At the DFT (r2SCAN) level, the (11-21) facet of LiEu$_{4}$(CN$_{2}$)$_{3}$I$_{3}$ (#194) (N-terminated, with I beneath, from the bulk band edges) shows a VBM depth below vacuum of 2.87 eV.
At the DFT (r2SCAN) level, the (31-1) facet of Sr$_{2}$Cu$_{2}$ZrSe$_{5}$ (#12) (Cu-terminated, with SrSe beneath, from the bulk band edges) shows a VBM depth below vacuum of 4.04 eV.
At the r²SCAN+rVV10 level, the (010) facet of CsP$_{7}$ (#57) (P-terminated, with 2 P beneath, from the bulk band edges) shows a VBM depth below vacuum of 4.82 eV.
According to hybrid DFT (HSE06), the (11-20) facet of silver indium disulfide (#166) (AgInS$_{2}$-terminated, with AgInS$_{2}$ beneath, from the bulk band edges) has a VBM depth below vacuum of 6.03 eV.
According to DFT (r2SCAN), the (110) facet of MgBeO$_{2}$ (#33) (O-terminated, with Be, O and Mg beneath, from the bulk band edges) has a VBM depth below vacuum of 6.66 eV.
At the hybrid DFT (HSE06) level, the (310) surface of NiCoCr4S8 (F-43m) (ending in half a plane of S over Cr (out of NiCoCr2), half a plane of S, half a plane of Cr2S4, half a plane of S, NiCoCr (out of NiCoCr2), half a plane of S and Cr2S4, from the bulk band edges) shows a VBM depth below vacuum of 6.55 eV.
At the hybrid DFT (HSE06) level, the (001) surface of Cs2Ni(NO3)4 (P-1) (ending in O over O and CsN, from the bulk band edges) shows a VBM depth below vacuum of 7.37 eV.
According to hybrid DFT (HSE06), the (10-11) surface of hexagonal elpasolite Cs2NaAlF6 (R-3m) (ending in 2.5 F (out of 3 F) over Cs, from the bulk band edges) has a VBM depth below vacuum of 8.84 eV.
At the hybrid DFT (HSE06) level, the (010) facet of Cs$_{2}$In$_{2}$(Te$_{4}$O$_{10}$)(TeO$_{3}$)$_{2}$ (#2) (Te-terminated, with O beneath, from the bulk band edges) shows a VBM depth below vacuum of 6.44 eV.
According to DFT (r2SCAN), the (001) facet of weberite-type Gd$_{3}$NbO$_{7}$ (#63) (terminated by 2 O, with GdNb beneath, from the bulk band edges) has a VBM depth below vacuum of 5.18 eV.
According to r²SCAN+rVV10, the (001) facet of C$_{5}$H$_{10}$ErNO$_{8}$ (#4) (terminated by HO (out of CHO), with H, C (out of CHO) and H beneath, from the bulk band edges) (remark: 4f levels left out) has a VBM depth below vacuum of 7.01 eV.
At the hybrid DFT (HSE06) level, the (101) facet of MgV$_{2}$O$_{4}$ (#88) (terminated by half a layer of V, with Mg beneath, from the bulk band edges) shows a VBM depth below vacuum of 4.15 eV.
According to hybrid DFT (HSE06), the (01-12) facet of calcite-type scandium orthoborate (terminated by half a layer of BO, with O beneath, from the bulk band edges) has a VBM depth below vacuum of 9.24 eV.
According to hybrid DFT (HSE06), the (110) facet of AgGaCr$_{4}$S$_{8}$ (#216) (terminated by S (out of CrS), with Cr (out of CrS), S, AgGaCr$_{2}$S$_{4}$, S and CrS beneath, from the bulk band edges) has a VBM depth below vacuum of 6.25 eV.
According to hybrid DFT (HSE06), the (101) facet of Cu$_{2}$InAlTe$_{4}$ (#82) (Te-terminated, with Al beneath, from the bulk band edges) has a VBM depth below vacuum of 5.35 eV.
According to hybrid DFT (HSE06), the (010) surface of AlVW2O8 (P2/c) (ending in 4 O over AlV, from the bulk band edges) has a VBM depth below vacuum of 4.76 eV.
According to hybrid DFT (HSE06), the (100) facet of alpha-arsenic(III) telluride (#12) (Te-terminated, with As beneath, from the bulk band edges) has a VBM depth below vacuum of 4.95 eV.
According to DFT (r2SCAN), the (001) facet of Cu$_{2}$AuPS$_{4}$ (#121) (terminated by half a layer of Cu, with 2 S beneath, from the bulk band edges) has a VBM depth below vacuum of 4.79 eV.
At the DFT (r2SCAN) level, the (01-1) facet of Pr$_{2}$Mn$_{3}$Sb$_{4}$S$_{12}$ (#2) (S-terminated, with S beneath, from the bulk band edges) (remark: 4f levels left out) shows a VBM depth below vacuum of 5.15 eV.
At the r²SCAN+U level, the (001) facet of CaCr$_{2}$(PO$_{4}$)$_{2}$ (#2) (terminated by half a layer of Cr, with O beneath, from the bulk band edges) shows a VBM depth below vacuum of 5.02 eV.
According to hybrid DFT (HSE06), the (01-12) facet of BaAg$_{6}$F$_{12}$ (#166) (terminated by 2 F (out of AgF$_{2}$), with Ag (out of AgF$_{2}$) and 2 F beneath, from the bulk band edges) has a VBM depth below vacuum of 7.24 eV.
According to DFT (r2SCAN), the (021) facet of AgZn$_{3}$InS$_{5}$ (#1) (AgZn$_{3}$InS$_{4}$-terminated, with S beneath, from the bulk band edges) has a VBM depth below vacuum of 6.07 eV.
According to hybrid DFT (HSE06), the (100) facet of LaOS (#64) (terminated by half a layer of S, with La beneath, from the bulk band edges) has a VBM depth below vacuum of 5.91 eV.
According to hybrid DFT (HSE06), the (010) facet of discandium trisulfide (#12) (ScS$_{2}$-terminated, with Sc$_{2}$S$_{2}$ beneath, from the bulk band edges) has a VBM depth below vacuum of 5.94 eV.
According to DFT (r2SCAN), the (100) surface of Zn5TeSe4 (I-4m2) (ending in Zn5TeSe4 over Zn5TeSe4, from the bulk band edges) has a VBM depth below vacuum of 5.59 eV.
At the hybrid DFT (HSE06) level, the (112) facet of defect chalcopyrite cadmium selenogallate (Se-terminated, with 0.5 Se (out of 2 Se) and Se beneath, from the bulk band edges) shows a VBM depth below vacuum of 7.02 eV.
According to hybrid DFT (HSE06), the (101) facet of MgZrNi$_{2}$Bi$_{2}$ (#122) (terminated by half a layer of Ni, with MgBi beneath, from the bulk band edges) has a VBM depth below vacuum of 3.93 eV.
At the DFT (r2SCAN) level, the (011) facet of lithium yttrium double tungstate (#13) (terminated by half a layer of Li$_{2}$O$_{2}$, with O beneath, from the bulk band edges) shows a VBM depth below vacuum of 7.99 eV.
At the hybrid DFT (HSE06) level, the (112) facet of Ba$_{3}$Sc$_{2}$O$_{5}$S (#123) (Sc-terminated, with Ba beneath, from the bulk band edges) shows a VBM depth below vacuum of 3.26 eV.
At the DFT (r2SCAN) level, the (001) facet of Ag$_{2}$B$_{2}$Se$_{3}$S (#5) (Se-terminated, with B beneath, from the bulk band edges) shows a VBM depth below vacuum of 5.72 eV.
According to DFT (r2SCAN), the (001) facet of Sm$_{3}$OsO$_{7}$ (#63) (Sm$_{2}$O$_{3}$-terminated, with 2 O beneath, from the bulk band edges) (remark: 4f levels left out) has a VBM depth below vacuum of 3.72 eV.
According to hybrid DFT (HSE06), the (110) facet of P$_{2}$S$_{7}$ (#14) (terminated by S (out of PS), with S, S, P (out of PS) and S beneath, from the bulk band edges) has a VBM depth below vacuum of 6.91 eV.